Computed values

With BEEF-vdW, we obtain for lithium on the silicon site (site 2 of 3) in Mg₉Si₅ (P6₃/m) (1 of 10 replaced) a DOS within ~0.4 eV of EF of 0.240 states/eV per atom.
Calculations on a neutral niobium-on-gold antisite in NbAu₂ (I4/mmm) (periodic cell with 27 atoms) with DFT (PBEsol) yield a DOS within ~0.4 eV of EF of 0.664 states/eV per atom.
With r2SCAN meta-GGA, we obtain for a neutral iridium-on-tantalum antisite in ordered Ta₀.₅Nb₂.₅Ir (P4̄m2) (periodic cell with 32 atoms) a DOS within ~0.4 eV of EF of 0.713 states/eV per atom.
With r2SCAN meta-GGA, we obtain for cobalt on the iridium site (4-fold site) in Mg₂Ir₅GaB₂ (P4/mbm) (1 of 20 replaced) (remark: doubtful) a DOS within ~0.4 eV of EF of 0.282 states/eV per atom.
With N12, we obtain for Sc₅Pt₄Ga (P4/mmm) a DOS within ~0.4 eV of EF of 0.653 states/eV per atom.
Calculations on Ta₁₁Nb (Cmmm) with DFT (PBEsol) yield a DOS within ~0.4 eV of EF of 1.316 states/eV per atom, a polycrystalline shear modulus in the Voigt-Reuss-Hill approximation of 68.74 GPa, a Hill-averaged Young's modulus of 185.5 GPa, a ν_VRH of 0.349, a polycrystalline longitudinal sound velocity of 4.267 km/s and a transverse wave speed cT in a polycrystalline solid of 2.053 km/s.
Calculations on Sc₇MoN₈ (P4/mmm) (dopants far apart) with BEEF-vdW yield a DOS within ~0.4 eV of EF of 0.209 states/eV per atom.
With r2SCAN meta-GGA, we obtain for nitrogen on the carbon site (site 3 of 4) in Si₂C (Cm) (doped with 12.5% nitrogen) a DOS within ~0.4 eV of EF of 0.128 states/eV per atom.
With LDA (VWN), we obtain for a neutral Bi-on-Ti antisite (site 2 of 2) in Ti4GeC2Bi (P-6m2) (32-atom cell) a DOS within ~0.4 eV of EF of 0.606 states/eV per atom.
Calculations on a neutral O vacancy in BaSr2AlO (Pmmm) (30-atom cell) with HISS yield a DOS within ~0.4 eV of EF of 0.646 states/eV per atom.
With HSE06 hybrid DFT, we obtain for Au substituting for Ni in Y3NiAl3 (P-1) (1 in 4) (remark: doubtful: the average over energy may be far from the value at the Fermi level itself, and can even change the other way) a DOS within ~0.4 eV of EF of 0.587 states/eV per atom.
With DFT (PBEsol), we obtain for scandium on the yttrium site (site 2 of 2) in Y₃GeTe₂ (C2/m) (1 of 18 replaced) a DOS within ~0.4 eV of EF of 0.326 states/eV per atom.
With r2SCAN+SOC, we obtain for Ba₂PtPdGa₆ (R3̄m) a DOS within ~0.4 eV of EF of 0.262 states/eV per atom.
Calculations on a neutral yttrium-on-scandium antisite in YScCu (I4mm) (periodic cell with 27 atoms) with N12 yield a DOS within ~0.4 eV of EF of 1.198 states/eV per atom.
Calculations on CaNi₄O₈ (R3̄m) with HSE06 hybrid DFT yield a DOS within ~0.4 eV of EF of 0.001 states/eV per atom and a largest local spin magnetic moment μ_spin of 1.732 μ_B.
With HSE06 hybrid DFT, we obtain for a neutral copper-on-germanium antisite (site 1 of 3) in Ca₂Cu₃AlGe₄ (P4̄m2) (periodic cell with 30 atoms) a DOS within ~0.4 eV of EF of 0.218 states/eV per atom.